Computed values

formula; symmetry; case; theory; result
SrCaAuGa; R3m, #160; -; DFT-PBEsol; "ρ × λ (directional average) 18.25 10⁻¹⁶ Ω m²; resistivity–mean free path product in the basal plane 17.13 10⁻¹⁶ Ω m²; bulk resistivity × MFP, c direction 20.98 10⁻¹⁶ Ω m²; Poisson's ratio from the Hill-averaged bulk and shear moduli 0.283; longitudinal sound velocity vl (polycrystalline) 2.856 km s⁻¹; polycrystalline transverse sound velocity 1.570 km s⁻¹"
LaNiCu2; R3m, #160; -; DFT-PBEsol; "ρ × λ (directional average) 16.89 10⁻¹⁶ Ω m²; resistivity–mean free path product in the basal plane 14.15 10⁻¹⁶ Ω m²; bulk resistivity × MFP, c direction 27.56 10⁻¹⁶ Ω m²; Poisson's ratio from the Hill-averaged bulk and shear moduli 0.347; longitudinal sound velocity vl (polycrystalline) 4.144 km s⁻¹; polycrystalline transverse sound velocity 2.007 km s⁻¹"
Y2PtAg; P4/mmm, #123; -; DFT-PBEsol; "ρ × λ (directional average) 9.527 10⁻¹⁶ Ω m²; resistivity–mean free path product in the basal plane 9.322 10⁻¹⁶ Ω m²; bulk resistivity × MFP, c direction 9.967 10⁻¹⁶ Ω m²; Poisson's ratio from the Hill-averaged bulk and shear moduli 0.348; longitudinal sound velocity vl (polycrystalline) 3.867 km s⁻¹; polycrystalline transverse sound velocity 1.865 km s⁻¹"
MgHfRuAu; F-43m; -; DFT-PBEsol; ρ × λ (directional average) 10.74 10⁻¹⁶ Ω m²
MgTi2Sn; P4/mmm, #123; -; DFT-PBEsol; "ρ × λ (directional average) 10.62 10⁻¹⁶ Ω m²; resistivity–mean free path product in the basal plane 9.888 10⁻¹⁶ Ω m²; bulk resistivity × MFP, c direction 12.44 10⁻¹⁶ Ω m²; Poisson's ratio from the Hill-averaged bulk and shear moduli 0.251; longitudinal sound velocity vl (polycrystalline) 5.677 km s⁻¹; polycrystalline transverse sound velocity 3.274 km s⁻¹"
Ca2LaCu; P4mm, #99; -; DFT-PBEsol; "ρ × λ (directional average) 17.54 10⁻¹⁶ Ω m²; resistivity–mean free path product in the basal plane 17.17 10⁻¹⁶ Ω m²; bulk resistivity × MFP, c direction 18.34 10⁻¹⁶ Ω m²; Poisson's ratio from the Hill-averaged bulk and shear moduli 0.263; longitudinal sound velocity vl (polycrystalline) 3.528 km s⁻¹; polycrystalline transverse sound velocity 2.001 km s⁻¹"
Ti2InS; R3m, #160; -; DFT-PBEsol; "ρ × λ (directional average) 15.82 10⁻¹⁶ Ω m²; resistivity–mean free path product in the basal plane 12.62 10⁻¹⁶ Ω m²; bulk resistivity × MFP, c direction 32.08 10⁻¹⁶ Ω m²; Poisson's ratio from the Hill-averaged bulk and shear moduli 0.258; longitudinal sound velocity vl (polycrystalline) 5.782 km s⁻¹; polycrystalline transverse sound velocity 3.303 km s⁻¹"
BaCu2Ni; R3m; -; DFT-PBEsol; "ρ × λ (directional average) 13.04 10⁻¹⁶ Ω m²; resistivity–mean free path product in the basal plane 10.07 10⁻¹⁶ Ω m²; bulk resistivity × MFP, c direction 31.82 10⁻¹⁶ Ω m²; Poisson's ratio from the Hill-averaged bulk and shear moduli 0.330"
ScHfP2; P4/mmm, #123; -; BEEF-vdW; "ρ × λ (directional average) 13.49 10⁻¹⁶ Ω m²; resistivity–mean free path product in the basal plane 13.80 10⁻¹⁶ Ω m²; bulk resistivity × MFP, c direction 12.91 10⁻¹⁶ Ω m²; Poisson's ratio from the Hill-averaged bulk and shear moduli 0.237; longitudinal sound velocity vl (polycrystalline) 5.906 km s⁻¹; polycrystalline transverse sound velocity 3.467 km s⁻¹"
MoIr2Ga; P4/mmm, #123; -; DFT-PBEsol; "ρ × λ (directional average) 10.23 10⁻¹⁶ Ω m²; resistivity–mean free path product in the basal plane 10.19 10⁻¹⁶ Ω m²; bulk resistivity × MFP, c direction 10.32 10⁻¹⁶ Ω m²; Poisson's ratio from the Hill-averaged bulk and shear moduli 0.297; longitudinal sound velocity vl (polycrystalline) 5.357 km s⁻¹; polycrystalline transverse sound velocity 2.877 km s⁻¹"
ScRh2Pt; P4/mmm; -; DFT-PBEsol; "ρ × λ (directional average) 7.194 10⁻¹⁶ Ω m²; resistivity–mean free path product in the basal plane 7.209 10⁻¹⁶ Ω m²; bulk resistivity × MFP, c direction 7.165 10⁻¹⁶ Ω m²; Poisson's ratio from the Hill-averaged bulk and shear moduli 0.278; longitudinal sound velocity vl (polycrystalline) 5.446 km s⁻¹; polycrystalline transverse sound velocity 3.020 km s⁻¹"
HfZrSn; I4mm; -; DFT-PBEsol; "ρ × λ (directional average) 29.16 10⁻¹⁶ Ω m²; resistivity–mean free path product in the basal plane 39.28 10⁻¹⁶ Ω m²; bulk resistivity × MFP, c direction 19.25 10⁻¹⁶ Ω m²; Poisson's ratio from the Hill-averaged bulk and shear moduli 0.313"
ZrAgGa; I4mm, #107; -; DFT-PBEsol; "ρ × λ (directional average) 15.82 10⁻¹⁶ Ω m²; resistivity–mean free path product in the basal plane 13.62 10⁻¹⁶ Ω m²; bulk resistivity × MFP, c direction 23.32 10⁻¹⁶ Ω m²; Poisson's ratio from the Hill-averaged bulk and shear moduli 0.311; longitudinal sound velocity vl (polycrystalline) 4.673 km s⁻¹; polycrystalline transverse sound velocity 2.447 km s⁻¹"
Ta2CO; P3m1, #156; -; DFT-PBEsol; "ρ × λ (directional average) 52.76 10⁻¹⁶ Ω m²; resistivity–mean free path product in the basal plane 45.71 10⁻¹⁶ Ω m²; bulk resistivity × MFP, c direction 76.29 10⁻¹⁶ Ω m²; Poisson's ratio from the Hill-averaged bulk and shear moduli 0.371; longitudinal sound velocity vl (polycrystalline) 5.022 km s⁻¹; polycrystalline transverse sound velocity 2.273 km s⁻¹"
Zr2VC2N; I4/mmm, #139; in the Zr2TaC2N lattice; DFT-r2SCAN; "ρ × λ (directional average) 15.15 10⁻¹⁶ Ω m²; resistivity–mean free path product in the basal plane 19.77 10⁻¹⁶ Ω m²; bulk resistivity × MFP, c direction 10.33 10⁻¹⁶ Ω m²"
Ti2CAs; R-3m, #166; -; DFT-PBEsol; "ρ × λ (directional average) 9.108 10⁻¹⁶ Ω m²; resistivity–mean free path product in the basal plane 7.575 10⁻¹⁶ Ω m²; energy relative to the P63/mmc phase 98.23 meV per atom; Poisson's ratio from the Hill-averaged bulk and shear moduli 0.377; longitudinal sound velocity vl (polycrystalline) 6.352 km s⁻¹; polycrystalline transverse sound velocity 2.823 km s⁻¹"
Pd2CuAl; I4/mmm, #139; -; DFT-PBEsol; "ρ × λ (directional average) 10.53 10⁻¹⁶ Ω m²; resistivity–mean free path product in the basal plane 14.50 10⁻¹⁶ Ω m²; bulk resistivity × MFP, c direction 6.807 10⁻¹⁶ Ω m²; Poisson's ratio from the Hill-averaged bulk and shear moduli 0.341; longitudinal sound velocity vl (polycrystalline) 5.353 km s⁻¹; polycrystalline transverse sound velocity 2.629 km s⁻¹"
ScAu2Sb; P4/mmm, #123; -; DFT-PBEsol; "ρ × λ (directional average) 11.97 10⁻¹⁶ Ω m²; resistivity–mean free path product in the basal plane 14.45 10⁻¹⁶ Ω m²; bulk resistivity × MFP, c direction 8.907 10⁻¹⁶ Ω m²; Poisson's ratio from the Hill-averaged bulk and shear moduli 0.385; longitudinal sound velocity vl (polycrystalline) 3.552 km s⁻¹; polycrystalline transverse sound velocity 1.538 km s⁻¹"
TiAu2Zn; P4/mmm, #123; in the ScAu2Zn lattice; DFT-r2SCAN; "ρ × λ (directional average) 10.78 10⁻¹⁶ Ω m²; resistivity–mean free path product in the basal plane 10.77 10⁻¹⁶ Ω m²; bulk resistivity × MFP, c direction 10.79 10⁻¹⁶ Ω m²"
MgAuZn2; I4/mmm, #139; -; DFT-PBEsol; "ρ × λ (directional average) 13.01 10⁻¹⁶ Ω m²; resistivity–mean free path product in the basal plane 11.91 10⁻¹⁶ Ω m²; bulk resistivity × MFP, c direction 15.97 10⁻¹⁶ Ω m²; Poisson's ratio from the Hill-averaged bulk and shear moduli 0.337; longitudinal sound velocity vl (polycrystalline) 3.897 km s⁻¹; polycrystalline transverse sound velocity 1.935 km s⁻¹"
YPd2Al; R-3m, #166; -; DFT-PBEsol; "ρ × λ (directional average) 9.698 10⁻¹⁶ Ω m²; resistivity–mean free path product in the basal plane 7.998 10⁻¹⁶ Ω m²; bulk resistivity × MFP, c direction 16.88 10⁻¹⁶ Ω m²; Poisson's ratio from the Hill-averaged bulk and shear moduli 0.330; longitudinal sound velocity vl (polycrystalline) 4.498 km s⁻¹; polycrystalline transverse sound velocity 2.268 km s⁻¹"
V2IrC; R-3m, #166; -; DFT-PBEsol; "ρ × λ (directional average) 7.708 10⁻¹⁶ Ω m²; resistivity–mean free path product in the basal plane 6.007 10⁻¹⁶ Ω m²; bulk resistivity × MFP, c direction 17.78 10⁻¹⁶ Ω m²; Poisson's ratio from the Hill-averaged bulk and shear moduli 0.286; longitudinal sound velocity vl (polycrystalline) 6.590 km s⁻¹; polycrystalline transverse sound velocity 3.605 km s⁻¹"
PtSiP2; P-4m2; -; DFT-PBEsol; "ρ × λ (directional average) 19.96 10⁻¹⁶ Ω m²; resistivity–mean free path product in the basal plane 17.49 10⁻¹⁶ Ω m²; bulk resistivity × MFP, c direction 27.85 10⁻¹⁶ Ω m²; Poisson's ratio from the Hill-averaged bulk and shear moduli 0.356; longitudinal sound velocity vl (polycrystalline) 5.199 km s⁻¹; polycrystalline transverse sound velocity 2.460 km s⁻¹"
SrAgNiZn; R3m, #160; -; DFT-PBEsol; "ρ × λ (directional average) 14.57 10⁻¹⁶ Ω m²; resistivity–mean free path product in the basal plane 11.60 10⁻¹⁶ Ω m²; bulk resistivity × MFP, c direction 29.86 10⁻¹⁶ Ω m²; Poisson's ratio from the Hill-averaged bulk and shear moduli 0.350; longitudinal sound velocity vl (polycrystalline) 3.632 km s⁻¹; polycrystalline transverse sound velocity 1.744 km s⁻¹"
PdNiSn2; P4/mmm, #123; -; DFT-PBEsol; "ρ × λ (directional average) 9.319 10⁻¹⁶ Ω m²; resistivity–mean free path product in the basal plane 9.649 10⁻¹⁶ Ω m²; bulk resistivity × MFP, c direction 8.722 10⁻¹⁶ Ω m²; Poisson's ratio from the Hill-averaged bulk and shear moduli 0.461; longitudinal sound velocity vl (polycrystalline) 3.704 km s⁻¹; polycrystalline transverse sound velocity 0.994 km s⁻¹"
SrZn3; R-3m, #166; -; DFT-PBEsol; "ρ × λ (directional average) 12.06 10⁻¹⁶ Ω m²; resistivity–mean free path product in the basal plane 9.565 10⁻¹⁶ Ω m²; bulk resistivity × MFP, c direction 25.21 10⁻¹⁶ Ω m²; Poisson's ratio from the Hill-averaged bulk and shear moduli 0.281; longitudinal sound velocity vl (polycrystalline) 3.856 km s⁻¹; polycrystalline transverse sound velocity 2.129 km s⁻¹"
HfZn2Si; P4/mmm, #123; -; DFT-PBEsol; "ρ × λ (directional average) 11.66 10⁻¹⁶ Ω m²; resistivity–mean free path product in the basal plane 10.76 10⁻¹⁶ Ω m²; bulk resistivity × MFP, c direction 13.98 10⁻¹⁶ Ω m²; Poisson's ratio from the Hill-averaged bulk and shear moduli 0.261; longitudinal sound velocity vl (polycrystalline) 4.880 km s⁻¹; polycrystalline transverse sound velocity 2.775 km s⁻¹"
RuNiRh; I4mm, #107; -; DFT-PBEsol; "ρ × λ (directional average) 4.985 10⁻¹⁶ Ω m²; resistivity–mean free path product in the basal plane 4.504 10⁻¹⁶ Ω m²; bulk resistivity × MFP, c direction 6.337 10⁻¹⁶ Ω m²; Poisson's ratio from the Hill-averaged bulk and shear moduli 0.275; longitudinal sound velocity vl (polycrystalline) 6.419 km s⁻¹; polycrystalline transverse sound velocity 3.578 km s⁻¹"
Hf2WIn; P4/mmm, #123; -; DFT-PBEsol; "ρ × λ (directional average) 14.93 10⁻¹⁶ Ω m²; resistivity–mean free path product in the basal plane 13.72 10⁻¹⁶ Ω m²; bulk resistivity × MFP, c direction 18.15 10⁻¹⁶ Ω m²; Poisson's ratio from the Hill-averaged bulk and shear moduli 0.298; longitudinal sound velocity vl (polycrystalline) 4.037 km s⁻¹; polycrystalline transverse sound velocity 2.167 km s⁻¹"
MgHf2Zr; P4mm, #99; -; DFT-PBEsol; "ρ × λ (directional average) 12.26 10⁻¹⁶ Ω m²; resistivity–mean free path product in the basal plane 10.98 10⁻¹⁶ Ω m²; bulk resistivity × MFP, c direction 15.96 10⁻¹⁶ Ω m²; Poisson's ratio from the Hill-averaged bulk and shear moduli 0.281; longitudinal sound velocity vl (polycrystalline) 3.871 km s⁻¹; polycrystalline transverse sound velocity 2.135 km s⁻¹"
Ti2NbMg; P4/mmm; -; DFT-PBEsol; "ρ × λ (directional average) 9.298 10⁻¹⁶ Ω m²; resistivity–mean free path product in the basal plane 8.745 10⁻¹⁶ Ω m²; bulk resistivity × MFP, c direction 10.64 10⁻¹⁶ Ω m²; Poisson's ratio from the Hill-averaged bulk and shear moduli 0.330; longitudinal sound velocity vl (polycrystalline) 5.095 km s⁻¹; polycrystalline transverse sound velocity 2.567 km s⁻¹"
LaPtSi2; R-3m; -; DFT-PBEsol; "ρ × λ (directional average) 16.64 10⁻¹⁶ Ω m²; resistivity–mean free path product in the basal plane 16.65 10⁻¹⁶ Ω m²; bulk resistivity × MFP, c direction 16.61 10⁻¹⁶ Ω m²; Poisson's ratio from the Hill-averaged bulk and shear moduli 0.291; longitudinal sound velocity vl (polycrystalline) 4.909 km s⁻¹; polycrystalline transverse sound velocity 2.664 km s⁻¹"